{"formula": "InSbO4", "sg": "P21/c", "case": "N on O's site, site 4e at 0.36 0.71 0.67", "xc": "r²SCAN with HSE06 band edges", "remark": "further charges may be stable", "transition level ε(0/-) measured from the VBM [eV]": 2.31, "transition level ε(0/-) measured down from the CBM [eV]": 0.42}
{"formula": "monoclinic LuY₃O₆", "sg": "C2", "case": "O vacancy, multiplicity 4, Wyckoff letter c, fractional position 0.14, 0.38, 0.26", "xc": "hybrid DFT (HSE06)", "transition level ε(2+/+) measured from the VBM [eV]": 3.00, "transition level ε(2+/+) measured down from the CBM [eV]": 2.59, "transition level ε(+/0) measured from the VBM [eV]": 4.07, "transition level ε(+/0) measured down from the CBM [eV]": 1.52, "transition level ε(0/-) measured from the VBM [eV]": 5.42, "transition level ε(0/-) measured down from the CBM [eV]": 0.18}
{"formula": "baddeleyite-type hafnium(IV) oxide", "case": "defect pair of substitutional Ta on the Hf site and substitutional Zr on the Hf site", "xc": "hybrid DFT (HSE06)", "transition level ε(+/0) measured from the VBM [eV]": 4.56, "transition level ε(+/0) measured down from the CBM [eV]": 1.13, "transition level ε(0/-) measured from the VBM [eV]": 5.15, "transition level ε(0/-) measured down from the CBM [eV]": 0.54}
{"formula": "triclinic ordered Hf₀.₇₅Ti₀.₂₅O₂", "sg": "P1̄", "case": "native Ti interstitial", "xc": "r²SCAN with HSE06 band edges", "remark": "further charges may be stable", "transition level ε(4+/3+) measured from the VBM [eV]": 2.03, "transition level ε(4+/3+) measured down from the CBM [eV]": 2.56, "transition level ε(3+/2+) measured from the VBM [eV]": 3.00, "transition level ε(3+/2+) measured down from the CBM [eV]": 1.59}
{"formula": "orthorhombic Mg₃Nb₂O₈", "sg": "Cmce", "case": "substitutional Co on the Mg site, Wyck. 8e, frac. coords [0.25, 0.13, 0.25]", "xc": "r²SCAN with HSE06 band edges", "transition level ε(2+/+) measured from the VBM [eV]": 0.71, "transition level ε(2+/+) measured down from the CBM [eV]": 5.40, "transition level ε(+/0) measured from the VBM [eV]": 2.24, "transition level ε(+/0) measured down from the CBM [eV]": 3.87, "transition level ε(0/-) measured from the VBM [eV]": 4.71, "transition level ε(0/-) measured down from the CBM [eV]": 1.40}
{"formula": "orthorhombic perovskite yttrium orthoscandate", "case": "substitutional Zr on the Y site", "xc": "r²SCAN with HSE06 band edges", "transition level ε(2-/3-) measured from the VBM [eV]": 5.85, "transition level ε(2-/3-) measured down from the CBM [eV]": 0.48}
{"formula": "orthorhombic CsHoZnTe₃", "sg": "Cmcm", "case": "substitutional Mn on the Zn site", "xc": "r²SCAN+rVV10 with HSE06 band edges", "remark": "Its formation energy is below zero at every Fermi level, so either the crystal takes up this defect in bulk, or a competing phase that would limit it isn't listed; 4f levels left out", "transition level ε(0/-) measured from the VBM [eV]": 1.98, "transition level ε(0/-) measured down from the CBM [eV]": 0.09}
{"formula": "monoclinic SrHg₂O₂Cl₂", "sg": "P2₁/c", "case": "antisite Hg on the Sr sublattice", "xc": "r²SCAN with HSE06 band edges", "transition level ε(+/0) measured from the VBM [eV]": 0.56, "transition level ε(+/0) measured down from the CBM [eV]": 2.52}
{"formula": "La2AgP2O", "sg": "C2/m", "case": "interstitial H", "xc": "r²SCAN with HSE06 band edges", "transition level ε(+/-) measured from the VBM [eV]": 0.25, "transition level ε(+/-) measured down from the CBM [eV]": 0.33}
{"formula": "VO(PO4)", "sg": "P4/n", "case": "N on O's site, site 2c at 0.25 0.25 0.75", "xc": "hybrid DFT (HSE06)", "remark": "further charges may be stable", "transition level ε(3+/-) measured from the VBM [eV]": 1.24, "transition level ε(3+/-) measured down from the CBM [eV]": 1.86}
{"formula": "triclinic C₁₆H₁₂N₂O₈", "sg": "P1̄", "case": "O vacancy, 2i position, fractional coordinates 0.31, 0.17, 0.72", "xc": "hybrid DFT (HSE06)", "transition level ε(+/0) measured from the VBM [eV]": 0.52, "transition level ε(+/0) measured down from the CBM [eV]": 2.72}
{"formula": "beta-gallium monoselenide", "case": "substitutional Sb on the Se site", "xc": "r²SCAN+rVV10 with HSE06 band edges", "transition level ε(0/-) measured from the VBM [eV]": 0.25, "transition level ε(0/-) measured down from the CBM [eV]": 1.63}
{"formula": "C-type yttrium sesquioxide", "case": "native O interstitial", "xc": "hybrid DFT (HSE06)", "transition level ε(2+/+) measured from the VBM [eV]": 0.50, "transition level ε(2+/+) measured down from the CBM [eV]": 5.16, "transition level ε(+/0) measured from the VBM [eV]": 0.80, "transition level ε(+/0) measured down from the CBM [eV]": 4.86, "transition level ε(0/2-) measured from the VBM [eV]": 2.05, "transition level ε(0/2-) measured down from the CBM [eV]": 3.61}
{"formula": "La3SbS6", "sg": "Cmc21", "case": "Mg on La's site, site 8b at 0.19 0.4 0.08", "xc": "r²SCAN+rVV10 with HSE06 band edges", "remark": "further charges may be stable", "transition level ε(0/-) measured from the VBM [eV]": 0.63, "transition level ε(0/-) measured down from the CBM [eV]": 1.35}
{"formula": "monoclinic Cs₃Y(PO₄)₂", "sg": "P2₁", "case": "H at an interstitial site", "xc": "DD-RSH-CAM", "transition level ε(+/-) measured from the VBM [eV]": 6.11, "transition level ε(+/-) measured down from the CBM [eV]": 2.71}
{"formula": "rhombohedral Na₃Sn₂ClF₆", "sg": "R3̄c", "case": "H at an interstitial site", "xc": "r²SCAN with HSE06 band edges", "transition level ε(+/0) measured from the VBM [eV]": 2.42, "transition level ε(+/0) measured down from the CBM [eV]": 1.81, "transition level ε(0/-) measured from the VBM [eV]": 2.56, "transition level ε(0/-) measured down from the CBM [eV]": 1.67}